Formula  Symmetry  Theory  Result
CuSn<sub>2</sub>  #225  PBEsol  modulus of rigidity 13 GPa; E-modulus 36 GPa
MgTiRh  #129  r2SCAN  modulus of rigidity 68 GPa; E-modulus 167 GPa
MoIr<sub>2</sub>  #62  r2SCAN  modulus of rigidity 200 GPa; E-modulus 503 GPa
NiPdSi<sub>2</sub>  #11  PBEsol  modulus of rigidity 71 GPa; E-modulus 189 GPa
PbGe<sub>3</sub>Te<sub>4</sub>  #221  r²SCAN+rVV10  modulus of rigidity 40 GPa; E-modulus 94 GPa
Ca2BeSi2O7  P-421m  r²SCAN+rVV10  modulus of rigidity 69 GPa; E-modulus 173 GPa
Al<sub>2</sub>Te<sub>2</sub>Se  #9  r²SCAN+rVV10  modulus of rigidity 20 GPa; E-modulus 48 GPa
HfZrCu<sub>2</sub>Ga<sub>2</sub>  #26  r2SCAN  modulus of rigidity 72 GPa; E-modulus 185 GPa
Ag<sub>2</sub>GaTe<sub>3</sub>  #9  r2SCAN  modulus of rigidity 10 GPa; E-modulus 28 GPa
Fe<sub>5</sub>Sn  #12  r2SCAN  modulus of rigidity 76 GPa; E-modulus 195 GPa
Ni2Mn3O8  P63mc  r²SCAN+U  modulus of rigidity 54 GPa; E-modulus 147 GPa
Zr<sub>10</sub>Sn<sub>3</sub>Sb<sub>3</sub>  #189  r²SCAN+rVV10  modulus of rigidity 32 GPa; E-modulus 87.7 GPa
AgIr<sub>2</sub>O<sub>6</sub>  #162  r2SCAN  modulus of rigidity 36 GPa; E-modulus 97 GPa
MgTeO<sub>4</sub>  #63  r2SCAN  modulus of rigidity 37 GPa; E-modulus 92 GPa
KSrTa<sub>2</sub>O<sub>6</sub>  #123  PBEsol  modulus of rigidity 112 GPa
Sc<sub>5</sub>Se<sub>4</sub>S  #87  r2SCAN  modulus of rigidity 48 GPa; E-modulus 122 GPa